Computed values

When Bi substituting for Sn in Na3Sn2F6Cl in R-3c (1 in 4) is calculated with r2SCAN+rVV10, the calculated highest occupied to lowest unoccupied eigenvalue gap is 0.000 eV.
We ran HSE on the point defect S_As (site 2 of 2) in triclinic In7As2Sb5 in No. 1 (substitution level 1/4) and found that its calculated highest occupied to lowest unoccupied eigenvalue gap is 0.000 eV.
When the point defect Sb_Te (site 1 of 2) in monoclinic Cu2ZnSiSTe3 in No. 8 (substitution level 1/12) is calculated with DFT-LDA, the calculated highest occupied to lowest unoccupied eigenvalue gap is 0.000 eV.
When the point defect Bi_Si in monoclinic Li4Ca2MgSi2N6 in No. 12 (substitution level 1/4) is calculated with HSE, the calculated highest occupied to lowest unoccupied eigenvalue gap is 1.447 eV, the total spin magnetic moment of the cell is 1 μB and the largest atomic spin magnetic moment is 0.257 μB.
We ran r2SCANh on the point defect Ga_Sb (site 2 of 3) in trigonal SbTe in No. 164 (5.56% Ga substitution) (remark: doubtful) and found that its calculated highest occupied to lowest unoccupied eigenvalue gap is 0.171 eV.
We ran TM on the neutral point defect V_Si (site 2 of 3) in monoclinic Ge5Si3 in No. 6 (supercell size: 32 atoms) and found that its calculated highest occupied to lowest unoccupied eigenvalue gap is 0.000 eV.
We ran DFT-LDA on the point defect P_Sb (site 4 of 4) in rhombohedral In3AlSb4 in No. 160 (substitution level 1/16) and found that its calculated highest occupied to lowest unoccupied eigenvalue gap is 0.000 eV.
We ran HSE on S substituting for Sb (site 7 of 7) in In4Al3Sb7 in Cm (1 in 21) and found that its calculated highest occupied to lowest unoccupied eigenvalue gap is 0.000 eV.